| Crystal | Space group | Case | Theory | Remark | Result |
|---|---|---|---|---|---|
| Al₄CoPtRu₂ | Cmmm | - | DFT (PBEsol) | - | density of states within about 0.4 eV of the Fermi level 0.440 states/eV per atom; spin polarisation near the Fermi level 0.16 %; largest spin moment on one atom 0.111 μB |
| Au₃La₆Pd₉Sb₁₀Si₂ | P2 | far pair | optB88-vdW | - | density of states within about 0.4 eV of the Fermi level 0.378 states/eV per atom |
| Cu₄GeLa₂P₂Sb | I2₁2₁2₁ | - | hybrid DFT (HSE06) | - | density of states within about 0.4 eV of the Fermi level 0.131 states/eV per atom; energy of mixing from La2Cu4GeSb3 and La2Cu4GeP3 in the P-4m2 structure 7.668 meV/atom |
| Ca4CuAg3Co2O4S4 | C222 | - | DFT (PBEsol) | doubtful: the average over energy may be far from the value at the Fermi level itself, and can even change the other way | density of states within about 0.4 eV of the Fermi level 0.418 states/eV per atom |